First-principles data

Task: estimate the DFT (r2SCAN) result for SrAuP [I-4m2].
Answer: formation energy -0.96 eV atom⁻¹

Q: What does DFT (LDA) give for TlSe-type In0.5Ga0.5Se?
A: The density of states within about 0.4 eV of the Fermi energy is 0.152 states/eV per atom.

Task: estimate the DFT (PBEsol) result for the point defect V_N^{0} (site 4 of 8) in ordered Sn0.5Si2.5N4 [Pm] (28 atoms per supercell) (remark: doubtful: the moment doesn't fit the electron count, so bands are partly filled on this k-mesh).
Answer: net spin magnetization integrated over the cell 0.501 Bohr magnetons and highest spin magnetic moment among all atomic sites 0.107 Bohr magnetons

Q: What does M06-2X give for Si substituting for Ge (site 3 of 3) in SnGe3O8 [Pmmm] (1 in 9)?
A: The calculated largest energy gap near the Fermi level is 7.747 eV and the calculated energy gap between occupied and unoccupied states is 7.747 eV.

Task: estimate the hybrid DFT (HSE06) result for a (11-20)-oriented surface of intermetallic Fe2Co3Pd3 [P3m1] (4.0 Å slab) (remark: doubtful: it includes the strain energy of another functional's geometry).
Answer: surface energy σ 1.82 J/m2

Task: estimate the hybrid DFT (HSE06) result for the point defect V_Al^{0} (site 2 of 5) in Al5In2As6Sb [Cm] (42 atoms per supercell).
Answer: calculated largest energy gap near the Fermi level 1.385 eV and calculated energy gap between occupied and unoccupied states 0.000 eV

Q: What does r²SCAN+D3(BJ)+SOC give for the point defect Hf_Ti (11-fold site) in titanium arsenide (Ti2As) [P31m] (on 1 of 18 sublattice sites)?
A: The density of states within about 0.4 eV of the Fermi energy is 0.927 states/eV per atom.

Q: What does DFT (PBEsol) give for Ru7Ni3 [P-6m2]?
A: The density of states within about 0.4 eV of the Fermi energy is 1.135 states/eV per atom, the spin polarization P close to the Fermi level is -16.09 % and the highest spin magnetic moment among all atomic sites is 0.557 Bohr magnetons.

Task: estimate the TM result for the point defect Al_Zn in intermetallic Sc4AgZn2In [R-3m] (on 1 of 8 sublattice sites).
Answer: density of states within about 0.4 eV of the Fermi energy 0.816 states/eV per atom

Q: What does PBEsol+DMFT give for CoCu2Ba2O2Se2 [I4/mmm]?
A: The maximum dynamically screened moment of a d shell in the paramagnetic state is 2.636 Bohr magnetons and the instantaneous d-shell moment (maximum over sites) is 2.699 Bohr magnetons.

Task: estimate the DFT (PBEsol) result for a (10-10)-oriented surface of vanadium chromium germanide (V3Cr3Ge2) [R32] (9.4 Å slab).
Answer: density of states within about 0.2 eV of the Fermi energy 0.949 states/eV per atom

Q: What does DFT (r2SCAN) give for Al3CuSc2YGe2 [Amm2]?
A: The formation energy is -0.70 eV atom⁻¹.